DFT results

According to HSE06 on r2SCAN geometries, a Ga atom (with a share of the trapped electrons; neighbours O at 1.87, 1.87 and 1.92 Å; nearest metal In at 2.61 Å; 1.47 Å from the defect) at an O vacancy (charge 0; the missing O was bonded to 1 In, 1 Ga and 1 Zn; nearest metals Ga at 1.5 Å, Zn at 1.8 Å, In at 1.8 Å, In at 3.4 Å and Zn at 3.4 Å) in amorphous InGaZnO4 generated with a cooling rate of 3 K/ps (remark: such values missed their lab check; a learned potential made the glass) has a C_Q (e²qQ/h) of ⁷¹Ga of -21.1 MHz and an asymmetry ηQ of the quadrupole coupling tensor of 0.18.
At the ωB97M-V//r2SCAN+rVV10 level, acetone adsorbed on amorphous Si2N2O with 1.7 NH2, 3.4 OH and 3.4 NH per nm² (undissociated, 0.85 molecules/nm²) (remark: not checked against measurements; one small patch, and a learned potential made the glass; the surface is metastable, as it has a lower form) shows an adsorption energy E_ads (negative = exothermic) of -1.08 eV.
At the HSE06 on r2SCAN geometries level, the intrinsic Frank partial in Si (Fd-3m) (b = 1/3⟨111⟩, line direction ⟨110⟩, stacking fault on (111), lowest-energy core structure found, dislocation dipole array with core separation 16 Å) (remark: not checked against measurements; a split core, whose energy depends on the cell) shows a line energy (core, elastic and stacking fault parts, mean of two unlike cores) of 0.996 eV/Å.
At the PBE0-D3(BJ)//ωB97X-D3(BJ) level, the gas-phase dissociative electron attachment e⁻ + tBu → Me2C=CH2 + H⁻ (parent molecule: tert-butyl radical) (remark: not checked against measurements) shows a thermochemical onset at 0 K of 1.07 eV.
According to LAK ΔSCF on r2SCAN geometries, a W atom (bonded to 1 O at 2.16 Å and 10 W at 2.73 to 3.28 Å; bonded to the added O; 3.1 Å into the electrode from the electrode's outer plane that the polarization points towards) at interstitial O (3.0 Å into the electrode from the electrode's outer plane that the polarization points towards) in a stack of orthorhombic Hf0.5Zr0.5O2 MIM structure (W(001) electrodes, O excess of 6.0 atoms/nm²) (remark: atoms' shifts narrowly missed their lab check; one small model of the interface; the stack has a lower, rebuilt form) has a W 4f core-level shift (CLS) referenced to the same atom in the defect-free cell of 0.37 eV.
At the scalar-relativistic Hartree-Fock level, the Xe + Ta system (two neutral atoms in free space) (lowest-energy electronic solution found, classical scattering integral over the repulsive part of the pair potential, energy as ECM) (remark: not checked against measurements) shows a cross section for momentum transfer at an energy of 100 eV of 6.16 Å², a cross section for momentum transfer at an energy of 300 eV of 3.86 Å², a cross section for momentum transfer at an energy of 1000 eV of 2.15 Å² and a cross section for momentum transfer at an energy of 3000 eV of 1.20 Å².
At the PBEsol + Boltzmann transport with a constant relaxation time level, Ge7Ir3 (Im-3m) (r2SCAN lattice parameters and atomic positions) (remark: the same calculation in r2SCAN missed its lab check on Hall coefficients for a constant mean free path) shows a low-field ordinary Hall constant at 295 K (positive if hole-like) of 66.8 ×10⁻¹⁰ m³/C.
At the transition-state theory on HSE06-D3(BJ)//r2SCAN+rVV10 level, the reaction O-[C5H13O2Si]* + HfI4 → O-HfI3* + [C5H13O2Si]I at a full inhibitor layer of trimethoxy(propyl)silane (bound by Si(nPr)(OMe)3 + H* → SiC5H13O2* + CH4O; 2.8 per nm²) on a-SiO2 with a surface OH coverage of 4.1 per nm² (surface cell area 1.45 nm², p = 10 Pa) (remark: not checked against measurements; a higher saddle may lie on the way; an unconfirmed saddle; one patch of a glass that a learned potential made; the separated products may be too high; the slab has a lower form; with estimated vibrations) shows a log10 of net reaction events per site per second at 150 °C, disregarding competing reactions of -26.7, a log10 of net reaction events per site per second at 250 °C, disregarding competing reactions of -21.8 and a log10 of net reaction events per site per second at 350 °C, disregarding competing reactions of -18.5.